DFT results

[DFT-PBEsol] YbCr2Si2 (I4/mmm), (100)-oriented surface, 5.6 Å thin film (remark: doubtful): density of states N(E) averaged over approximately EF ± 0.2 eV = 1.262 states/eV per atom, spin polarisation near the Fermi level = -10.45 %, largest atomic spin magnetic moment = 2.064 Bohr magnetons
[DFT (r2SCAN)] InGa3PSb3 (P1): density of states N(E) averaged over approximately EF ± 0.2 eV = 0.021 states/eV per atom
[DFT-PBEsol] W3Ag2 (C2/m), (110) surface, 8.4 Å film: density of states N(E) averaged over approximately EF ± 0.2 eV = 0.925 states/eV per atom
[DFT (r2SCAN)] BaInAs (Pnma), (001)-oriented surface, 9.5 Å thin film: density of states N(E) averaged over approximately EF ± 0.2 eV = 0.204 states/eV per atom
[hybrid DFT (HSE06)] Hf2PdCu (P4/mmm): density of states N(E) averaged over approximately EF ± 0.2 eV = 0.628 states/eV per atom, average band velocity magnitude at EF = 3.933 10⁵ m/s
[r2SCAN+SOC] Ba3Au4Cu2 (C2/m), (110)-oriented surface, 8.5 Å thin film: density of states N(E) averaged over approximately EF ± 0.2 eV = 0.387 states/eV per atom
[DFT (r2SCAN)] Mn5Fe2Ni3 (P4/mmm) (remark: doubtful: it relaxed to a cell whose proportions differ from the given one's by over 8%): density of states N(E) averaged over approximately EF ± 0.2 eV = 0.452 states/eV per atom, spin polarisation near the Fermi level = -43.96 %, largest atomic spin magnetic moment = 3.754 Bohr magnetons
[DFT-PBEsol] TiNi2Si2 (P4/nmm): density of states N(E) averaged over approximately EF ± 0.2 eV = 0.593 states/eV per atom
[hybrid DFT (HSE06)] BaZnGa (Pnma), (010)-oriented surface, 9.7 Å thin film: density of states N(E) averaged over approximately EF ± 0.2 eV = 0.305 states/eV per atom
[hybrid DFT (HSE06)] Ca3AuSn3Ge2 (P-62m), (10-10)-oriented surface, 13.0 Å thin film: density of states N(E) averaged over approximately EF ± 0.2 eV = 0.269 states/eV per atom
[hybrid DFT (HSE06)] NbW4Mo2 (Fmm2), (010)-oriented surface, 8.9 Å thin film: density of states N(E) averaged over approximately EF ± 0.2 eV = 0.585 states/eV per atom
[DFT (r2SCAN)] CaPtGe (Imm2), (100)-oriented surface, 4.3 Å thin film: density of states N(E) averaged over approximately EF ± 0.2 eV = 0.322 states/eV per atom
[DFT (r2SCAN)] Fe2MnGeN (I4/mcm) (remark: not the ground state): density of states N(E) averaged over approximately EF ± 0.2 eV = 0.505 states/eV per atom, spin polarisation near the Fermi level = -57.53 %, largest atomic spin magnetic moment = 3.225 Bohr magnetons
[r2SCAN+D3(BJ)] ScPd2AgGa2 (P-3m1), (11-20)-oriented surface, 8.8 Å thin film: density of states N(E) averaged over approximately EF ± 0.2 eV = 0.445 states/eV per atom
[DFT (r2SCAN)] CoPt2Pd (R-3m): density of states N(E) averaged over approximately EF ± 0.2 eV = 0.870 states/eV per atom, average band velocity magnitude at EF = 4.609 10⁵ m/s, spin polarisation near the Fermi level = -48.69 %, largest atomic spin magnetic moment = 2.167 Bohr magnetons
[DFT (LDA)] ordered W0.5Mo0.5 (P4/nmm), (100)-oriented surface, 11.1 Å thin film (remark: doubtful): density of states N(E) averaged over approximately EF ± 0.2 eV = 0.725 states/eV per atom
[EV93] Ta5RhPt4 (P4/mmm), (101)-oriented surface, 8.3 Å thin film: density of states N(E) averaged over approximately EF ± 0.2 eV = 0.947 states/eV per atom
[DFT-PBEsol] HfPtAl (P-62m), (10-10)-oriented surface, 18.4 Å thin film: density of states N(E) averaged over approximately EF ± 0.2 eV = 0.488 states/eV per atom
[DFT-PBEsol] Sc3Au2Cu (P4/mmm), (110) surface, 9.4 Å film: density of states N(E) averaged over approximately EF ± 0.2 eV = 0.928 states/eV per atom
[DFT-PBEsol] Co2Ni3 (R-3m): density of states N(E) averaged over approximately EF ± 0.2 eV = 1.148 states/eV per atom, spin polarisation near the Fermi level = -72.57 %, shear modulus (VRH average) = 119.5 GPa, VRH-averaged elastic modulus E = 306.4 GPa, second-order elastic constant C11 = 427.3 GPa, second-order elastic constant C12 = 158.3 GPa [experimental value: Co0.4Ni0.6 (alloy, Fm-3m): Young's modulus 199.07 GPa (film, electrodeposited)]
[r2SCAN+SOC] TaRh6Pt5 (Cmmm), (010) surface, 11.6 Å film: density of states N(E) averaged over approximately EF ± 0.2 eV = 1.125 states/eV per atom
[HSE03] W2Mo (I4/mmm), (110) surface, 11.1 Å film: density of states N(E) averaged over approximately EF ± 0.2 eV = 0.611 states/eV per atom
[DFT (LDA)] PtPdCu2, (110) surface slab, thickness ≈ 8 Å, Mg substituted for the outermost Cu: density of states N(E) averaged over approximately EF ± 0.2 eV = 0.378 states/eV per atom
[r2SCAN+SOC] MgPtPd4 (Cmmm), (100)-oriented surface, 5.9 Å thin film: density of states N(E) averaged over approximately EF ± 0.2 eV = 1.097 states/eV per atom